| formula | space group | case | method | remark | result | experiment |
|---|---|---|---|---|---|---|
| ordered Cd₀.₅Zn₀.₅S₀.₃₇₅Te₀.₆₂₅ | P3m1 | - | MACE-MPA-0 (machine-learned potential) | without LO-TO splitting | highest optical phonon frequency at Γ 279 cm-1 | - |
| macedonite (TiPbO₃) | - | +0.8% [110] uniaxial strain | PBEsol | - | average strain perpendicular to the loading direction -0.552 % | - |
| Mo₂WSi₆ | C222 | -4.5% [010] uniaxial strain | PBE | - | lowest optical phonon frequency at Γ (imaginary shown as negative) 168.8 cm-1 | - |
| ordered Ge₀.₂₅Si₀.₇₅O₂ | P3 | - | SevenNet-0+D3(BJ) (machine-learned potential) | - | average volume per atom 16.1 Å^3/atom | - |
| Sb2Sn2O7 | Fd-3m | - | r²SCAN | - | ρ_calc 6.762 g/cm3; average nearest-neighbor distance 2.116 Å; cell length a 10.52 Å; average nearest-neighbor distance at the 8-coordinate Sb site 2.489 Å | - |
| fcc Ni | - | - | rSCAN | - | net magnetic moment μ 0.73 μB per atom | saturation moment per atom = 0.6 μB (bulk) |
| InAl4As4Sb | Imm2 | - | MACE-MPA-0 (machine-learned potential) | - | average volume per atom 25.7 Å^3/atom | - |
| orthorhombic perovskite TiBaO₃ | - | under 3 GPa | GW (G0W0@LDA) | - | calculated bandgap 3.88 eV | TiBaO3 (P4mm) at ambient pressure: band gap = 3.1 eV (bulk) |
| CuPt-type In₀.₅Ga₀.₅P | - | uniaxially strained by +1.5% along [0001], zero transverse strain | WC | - | calculated minimum direct energy gap 0.530 eV | unstrained In0.5Ga0.5P (CuPt-ordered, R3m): band gap = 1.85 eV (298 K, ordered alloy, smallest gap observed) |
| ordered Ge₀.₇₅Si₀.₂₅O₂ | P2/m | (010) in-plane biaxial strain of +0.8% | HSE06@PBE | - | calculated minimum direct energy gap 3.893 eV | - |
| Sn₃S₂Se | P-3m1 | - | PET-OMAD-S (machine-learned potential) | - | lowest optical phonon frequency at Γ (imaginary shown as negative) 35.19 cm-1 | - |
| ZrHfCSe | R3m | (0001) in-plane biaxial strain of +2.4% | r²SCAN | doubtful | average Fermi velocity 5.167 10⁵ m/s | - |